Computed values

Within LDA, TiZrHf₂O₈ [No. 111] (remark: doubtful: it includes the strain energy of another functional's geometry) is found to have an energy of mixing from HfZrO4 and HfTiO4 in the Pban structure of -7.839 meV/atom.